Computed values

Compound & Symmetry & System & Functional & Result \\
\hline
orthorhombic WPt$_2$ intermetallic & No. 63 & - & WC & near-Fermi-level density of states (DOS, window half-width ≈ 0.2 eV) 0.431 states/eV per atom \\
orthorhombic hafnium germanide HfGe$_2$ & No. 63 & +2% strain along [001], no Poisson relaxation & mTASK & near-Fermi-level density of states (DOS, window half-width ≈ 0.2 eV) 0.230 states/eV per atom \\
TiF & R-3m & - & rVV10 & near-Fermi-level density of states (DOS, window half-width ≈ 0.2 eV) 0.366 states/eV per atom; avg. Fermi velocity v$_F$ 1.482 10⁵ m/s \\
cubic YRhPdZn intermetallic & No. 216 & - & PBEsol & near-Fermi-level density of states (DOS, window half-width ≈ 0.2 eV) 0.520 states/eV per atom; avg. Fermi velocity v$_F$ 4.262 10⁵ m/s \\
orthorhombic zirconium silicide ZrSi$_2$ & No. 63 & pressurized to 3 GPa & MS-PBEl & near-Fermi-level density of states (DOS, window half-width ≈ 0.2 eV) 0.216 states/eV per atom \\
CsZn2 & Imma & - & LDA & near-Fermi-level density of states (DOS, window half-width ≈ 0.2 eV) 0.581 states/eV per atom \\
orthorhombic RhPt$_2$Zn intermetallic & No. 65 & - & HSEsol & near-Fermi-level density of states (DOS, window half-width ≈ 0.2 eV) 0.553 states/eV per atom; avg. Fermi velocity v$_F$ 6.544 10⁵ m/s; Hill shear modulus 115.5 GPa; modulus of elasticity (Hill average) 302.0 GPa; ν$_H$ 0.307; aggregate compressional wave velocity V$_P$ 4.992 km s⁻¹ \\
tetragonal TiPdAu intermetallic & No. 107 & - & MS0 & near-Fermi-level density of states (DOS, window half-width ≈ 0.2 eV) 0.401 states/eV per atom; avg. Fermi velocity v$_F$ 4.429 10⁵ m/s \\